Simulation summary

When cubic ZrMo2Mn (space group F-43m) is calculated with PET-OMat-S (machine-learned potential) (remark: without LO-TO splitting), the highest phonon wavenumber at q = 0 (without LO–TO splitting) is 235 cm-1.